crystal, space group, system, method, bulk modulus [GPa]
Ba4Zr3O10, I4/mmm, -, MACE-MPA-0 (machine-learned potential), 126
PtAu3Pd3Al, C2/c, -, r²SCAN, 181
UPtCu4, F-43m, -, MACE-MPA-0 (machine-learned potential), 138
TaSnSe2, P63/mmc, -, r²SCAN, 68
Cs2RhF6, P-3m1, -, SevenNet-l3i5 (machine-learned potential), 16
Ga3Al2P3As2, R3m, -, PET-OMAD-S (machine-learned potential), 74
BiNi2GaO6, R3, -, PBEsol, 165
RbLiHgTe2, I-4m2, on the lattice of CsLiHgTe2, r²SCAN, 15
CaPbY4O8, F-43m, -, r²SCAN, 119
Co3Cu3Sn2, Amm2, -, PET-OMat-S (machine-learned potential), 131
InAl5P2As4, P3m1, -, PET-OMAD-S (machine-learned potential), 69
SnTiSSe3, Pm, -, r2SCAN+rVV10, 32